DFT results

| compound | case | method | remark | result |
|---|---|---|---|---|
| a-InGaZnO₄ at a low density of 5.24 g/cm³ | O atom (bonded to 2 In and 2 Ga; to 1 In and 2 Ga without the defect; 3.04 Å from the defect) at an O vacancy holding two H (charge +2; as one H on metal and a hydroxyl; the missing O was bonded to 2 Ga and 2 Zn; nearest metals Ga at 1.8 Å, Ga at 1.9 Å, Zn at 2.6 Å, Zn at 3.4 Å and Zn at 3.6 Å) | HSE06 on r2SCAN geometries | such values missed their lab check; a learned potential made the glass; includes a lasting rearrangement of the glass | quadrupole coupling C_Q of ¹⁷O -3.33 MHz |
| amorphous In-Ga-Zn oxide (In:Ga:Zn = 4:2:3) | O atom (bonded to 2 In and 2 Ga; 3.20 Å from the defect) at an O vacancy holding one H (charge -1; as H on metal; the missing O was bonded to 1 In, 1 Ga and 2 Zn; nearest metals In at 1.4 Å, In at 2.1 Å, In at 2.1 Å, Zn at 3.0 Å and Ga at 3.4 Å) | LAK on r2SCAN geometries | such values missed their lab check; a learned potential made the glass; metals trap two of the electrons, and in HSE06 such forms are almost never as stable as charge +1 | quadrupole coupling C_Q of ¹⁷O 2.18 MHz |
| amorphous Ga-Zn oxide (Ga:Zn = 1:5) | O atom (bonded to 1 Ga and 2 Zn; 3.77 Å from the defect) at interstitial H (charge +1; as a hydroxyl; nearest metals Zn at 2.4 Å, Zn at 2.6 Å, Zn at 2.6 Å, Zn at 3.0 Å and Ga at 3.0 Å) | LAK on r2SCAN geometries | such values missed their lab check; a learned potential made the glass | quadrupole coupling C_Q of ¹⁷O 3.69 MHz |
| amorphous In-Ga-Zn oxide (In:Ga:Zn = 10:1:1) | O atom (bonded to 2 In and 2 Ga at 1.93 to 2.22 Å), defect-free, quenched sample 3 | r2SCAN with semicore states | such values missed their lab check; a learned potential made the glass; the sign means little, as η is near 1 | quadrupole coupling C_Q of ¹⁷O 1.43 MHz |
| a-In–Ga–Zn–O with cation ratio In:Ga:Zn = 1:1:4 | O atom (bonded to 1 Ga and 3 Zn; 3.92 Å from the defect) at interstitial H (charge -1; as a hydroxyl; nearest metals Zn at 2.3 Å, In at 2.6 Å, Ga at 2.7 Å, In at 2.8 Å and Ga at 2.8 Å) | r²SCAN | such values missed their lab check; a learned potential made the glass; it may ionize in a larger cell; metals trap two of the electrons, and in HSE06 such forms are almost never as stable as charge +1; the sign means little, as η is near 1 | quadrupole coupling C_Q of ¹⁷O 3.38 MHz; field-gradient asymmetry η 0.98 |
| a-In–Ga–Zn–O with cation ratio In:Ga:Zn = 2:1:2 | O atom (bonded to 2 In, 1 Ga and 1 Zn; 3.52 Å from the defect) at an O vacancy holding one H (charge +1; as H on metal; the missing O was bonded to 2 In and 2 Zn; nearest metals In at 2.1 Å, In at 2.3 Å, Zn at 2.5 Å, Zn at 3.1 Å and In at 3.7 Å) | HSE06 on r2SCAN geometries | such values missed their lab check; a learned potential made the glass | quadrupole coupling C_Q of ¹⁷O 1.04 MHz |
| a-In–Ga–Zn–O with cation ratio In:Ga:Zn = 1:2:1 | O atom (bonded to 2 In and 2 Zn; 3.38 Å from the defect) at an O vacancy (charge +2; the missing O was bonded to 2 In and 1 Ga; nearest metals Ga at 2.0 Å, In at 2.0 Å, In at 2.9 Å, In at 3.4 Å and Ga at 3.5 Å) | r²SCAN | such values missed their lab check; a learned potential made the glass; includes a lasting rearrangement of the glass | quadrupole coupling C_Q of ¹⁷O -2.50 MHz; field-gradient asymmetry η 0.71 |
| amorphous In-Ga-Zn oxide (In:Ga:Zn = 2:1:1) | O atom (bonded to 2 In and 1 Ga; 2.92 Å from the defect) at interstitial H (charge -1; as H on metal; nearest metals Ga at 1.8 Å, In at 2.1 Å, Zn at 2.6 Å, Zn at 2.7 Å and In at 3.0 Å) | r²SCAN | such values missed their lab check; a learned potential made the glass; usually not the lowest form at this charge | quadrupole coupling C_Q of ¹⁷O 3.92 MHz; field-gradient asymmetry η 0.35 |
| a-In–Ga–Zn–O with cation ratio In:Ga:Zn = 5:1:3 | O atom (bonded to 3 In and 1 Zn; 3.26 Å from the defect) at an O vacancy (charge +2; the missing O was bonded to 2 In and 2 Zn; nearest metals In at 2.4 Å, Zn at 2.5 Å, Zn at 2.5 Å, In at 2.7 Å and Zn at 3.0 Å) | HSE06 on r2SCAN geometries | such values missed their lab check; a learned potential made the glass | quadrupole coupling C_Q of ¹⁷O 2.32 MHz |
| amorphous In2O3 | O atom (bonded to 3 In; 3.15 Å from the defect) at an O vacancy (charge +2; the missing O was bonded to 3 In; nearest metals In at 2.2 Å, In at 2.4 Å, In at 2.6 Å, In at 3.2 Å and In at 3.6 Å) | HSE06 on r2SCAN geometries | such values missed their lab check; a learned potential made the glass | quadrupole coupling C_Q of ¹⁷O 6.32 MHz |
| a-In–Ga–Zn–O with cation ratio In:Ga:Zn = 5:1:6 | O atom (bonded to 2 In and 2 Zn; 2.27 Å from the defect) at interstitial H (charge +1; as a hydroxyl; nearest metals Zn at 2.3 Å, Zn at 2.5 Å, In at 2.5 Å, In at 2.7 Å and In at 2.9 Å) | HSE06 on r2SCAN geometries | such values missed their lab check; a learned potential made the glass | quadrupole coupling C_Q of ¹⁷O -2.60 MHz |
| amorphous In-Ga-Zn oxide (In:Ga:Zn = 3:1:2) | O atom (bonded to 1 In and 3 Zn; 2.60 Å from the defect) at an O vacancy (charge +2; the missing O was bonded to 2 In and 2 Zn; nearest metals Zn at 1.9 Å, In at 2.2 Å, In at 2.3 Å, Zn at 2.5 Å and In at 3.6 Å) | r²SCAN | such values missed their lab check; a learned potential made the glass | quadrupole coupling C_Q of ¹⁷O -1.91 MHz; field-gradient asymmetry η 0.73 |
| a-In–Ga–Zn–O with cation ratio In:Ga:Zn = 1:1:2 | O atom (bonded to 2 In and 1 Ga at 1.88 to 2.07 Å), defect-free, quenched sample 3 | r2SCAN with semicore states | such values missed their lab check; a learned potential made the glass | quadrupole coupling C_Q of ¹⁷O 4.21 MHz |
| a-InZnO (In:Zn = 1:1) | O atom (bonded to 1 In and 2 Zn at 1.93 to 2.04 Å), defect-free, quenched sample 4 | LAK on r2SCAN geometries | such values missed their lab check; a learned potential made the glass | quadrupole coupling C_Q of ¹⁷O 3.52 MHz |
| a-InZnO (In:Zn = 2:1) | O atom (bonded to 2 In and 2 Zn; to 2 In and 1 Zn without the defect; 3.75 Å from the defect) at interstitial H (charge -1; as a hydroxyl; nearest metals Zn at 2.6 Å, In at 2.7 Å, In at 2.8 Å, Zn at 2.9 Å and In at 3.1 Å) | r²SCAN | such values missed their lab check; a learned potential made the glass; it may ionize in a larger cell; metals trap two of the electrons, and in HSE06 such forms are almost never as stable as charge +1 | quadrupole coupling C_Q of ¹⁷O -2.04 MHz; field-gradient asymmetry η 0.18 |
| a-In–Ga–Zn–O with cation ratio In:Ga:Zn = 3:1:1 | O atom (bonded to 1 In, 2 Ga and 1 Zn at 1.94 to 2.25 Å), defect-free, quenched sample 1 | HSE06 on r2SCAN geometries | such values missed their lab check; a learned potential made the glass | quadrupole coupling C_Q of ¹⁷O 1.51 MHz |